Simulation summary

r²SCAN gives CaZn2In2 [I4/mmm] a Ca 3d partial density of states at the Fermi level per eV per Ca atom of 0.39, a Zn 3d partial density of states at the Fermi level per eV per Zn atom of 0.008, an In 5s partial density of states at the Fermi level per eV per In atom of 0.056 and an In 5p partial density of states at the Fermi level per eV per In atom of 0.40.

r²SCAN predicts that Y<sub>3</sub>Rh<sub>2</sub>PdIn<sub>3</sub> [P-62m, No. 189] has a calculated band-gap energy of 0.0 eV.

r2SCAN+rVV10 shifted to the HSE06 gap gives MgTcBr<sub>6</sub> [P-31m, No. 162] a n<sub>o</sub>(589 nm) of 2.28 and a refractive index n<sub>c</sub> at 589 nm of 2.39.

r²SCAN predicts that PbCdF<sub>6</sub> [R-3, No. 148] has a m<sub>e</sub>* (DOS) of 0.63 mₑ, an effective DOS N<sub>c</sub> (T = 300 K) of 1.3e+19 per cm³, a hole mass of 2.3 mₑ, a DOS effective mass m*<sub>DOS</sub> (holes) of 11 mₑ, an effective density of states in the valence band at room temperature of 9e+20 per cm³ and a ΔE(VB1–VB2) of 0.00 eV.

r²SCAN gives Pt<sub>2</sub>FeGa [P4/mmm, No. 123] an imaginary part of the dielectric constant due to interband transitions at 3 eV of 16 and an imaginary part of the dielectric constant due to interband transitions at 5 eV of 7.5.

r2SCAN+rVV10 predicts that C<sub>14</sub>H<sub>12</sub>N<sub>4</sub>O<sub>2</sub>S [P-1, No. 2] has a distance between nearest carbon atoms of 1.37 Å and a nearest-neighbour C–S distance of 1.71 Å.

HSE06 gives NaLuTe<sub>2</sub> [R-3m, No. 166] a calculated band-gap energy of 1.9 eV.

r2SCAN+rVV10 gives Cs<sub>4</sub>PbGe<sub>3</sub>Cl<sub>12</sub> [Im-3m, No. 229] a mean atomic volume of 30 Å^3/atom.